DFT-HSE06 run on triclinic ordered CuIn0.5Al0.5SSe (P1, No. 1), at 3 GPa finished: mean electron effective mass = 0.18 m_e
DFT-HSE06 run on tetragonal ordered Hf0.5Ti0.5Rh3 (P4/mmm, No. 123), +2.4% biaxial strain in the (001) plane finished: volume = 14.7 Å³/atom
PET-OMat-S (machine-learned potential) run on monoclinic Ca5B3O9F (Cm, No. 8), +4.5% shear strain between [100] and [010] finished: energy relative to the unstrained cell = 3.962 meV/atom, shear stress = 2.155 GPa
DFT-r2SCAN run on rhombohedral Cr3N2 (R-3c, No. 167) finished: density of states within about 0.2 eV of the Fermi level = 0.928 states/eV per atom, shear modulus (Hill average) = 155.1 GPa, Young's modulus (Hill average) = 401.7 GPa, elastic constant C11 = 526.0 GPa, elastic constant C12 = 174.8 GPa, elastic constant C13 = 256.3 GPa
r²SCAN+D3(BJ) run on triclinic C18H12N2S2 (P-1, No. 2) finished: volume = 10.4 Å³/atom
r²SCAN+rVV10 run on FeGe2F6 (P-1) finished: net magnetic moment = 0.44 μB/atom
DFT-HSE06 run on Ta4Co7Ag (R-3m) (remark: doubtful: it includes the strain energy of another functional's geometry) finished: formation energy = 0.04 eV/atom
DFT-PBEsol run on tetragonal ordered Ni3In0.5Al0.25Ga0.25 (I4/mmm, No. 139), -2.4% biaxial strain in the (001) plane, other dimensions held finished: density of states within about 0.4 eV of the Fermi level = 0.996 states/eV per atom, spin polarisation near the Fermi level = -23.14 %, largest spin moment on one atom = 0.300 μB, energy relative to the unstrained cell = 19.09 meV/atom, mean in-plane stress, positive in tension = -11.17 GPa
r²SCAN+SOC run on rhombohedral Rh2NiAl4 (R-3m, No. 166), -4.5% biaxial strain in the (0001) plane finished: density of states within about 0.2 eV of the Fermi level = 0.246 states/eV per atom
r²SCAN+SOC run on tetragonal YZrGe (P4/nmm, No. 129) finished: density of states within about 0.2 eV of the Fermi level = 0.700 states/eV per atom
DFT-r2SCAN run on tetragonal CaCu2As2 (P4/nmm, No. 129) finished: density of states within about 0.2 eV of the Fermi level = 0.279 states/eV per atom
DFT-HSE06 run on orthorhombic VRe (Imma, No. 74) (remark: doubtful: it includes the strain energy of another functional's geometry) finished: formation energy = -0.49 eV/atom
DFT-r2SCAN run on rhombohedral Cu8In3Sn (R3m, No. 160) finished: lattice constant a = 5.015 Å, lattice constant c = 24.37 Å, density = 9.115 g/cm³, mean distance to the nearest neighbour = 2.632 Å
PBEsol+DMFT run on monoclinic Fe5Ni2 (C2/m, No. 12) finished: calculated band gap = 0.00 eV
r²SCAN+SOC run on MnCoSe2 (P-4m2) finished: density of states within about 0.2 eV of the Fermi level = 0.763 states/eV per atom, largest spin moment on one atom = 3.699 μB, largest orbital moment on one atom, in size = 0.100 μB
GW (G0W0@r²SCAN) run on monoclinic C10H8N2S2 (P2_1/c, No. 14), at 0.5 GPa finished: calculated band gap = 4.76 eV
DFT-PBEsol run on BeCdHgTe3 (P3m1) finished: elastic Debye temperature = 175.1 K
DFT-HSE06 run on rhombohedral Cd7S3Te4 (R3m, No. 160) finished: calculated smallest direct gap = 0.844 eV
HSE12 run on Ti5Ni6Al (Immm) finished: calculated band gap = 0.00 eV
LAK run on trigonal PbMnWO6 (P312, No. 149), on the lattice of BaMnWO6 finished: largest spin moment on one atom = 2.921 μB
vdW-DF-cx run on tetragonal Sc5HfLi4 (P4/mmm, No. 123) finished: density of states within about 0.2 eV of the Fermi level = 1.517 states/eV per atom
DFT (LDA) run on 8H-zinc monosulfide, +1.2% biaxial strain in the (11-20) plane finished: calculated smallest direct gap = 1.880 eV; vs experiment: unstrained ZnS (8H, P63mc): band gap = 3.83 eV
DD-RSH-CAM run on monoclinic C3H6NSb (C2/c, No. 15), at 4 GPa finished: calculated band gap = 5.06 eV
MACE-MPA-0 (machine-learned potential) run on LaSc2Si4 (Immm), -1% biaxial strain in the (001) plane finished: volume = 19.3 Å³/atom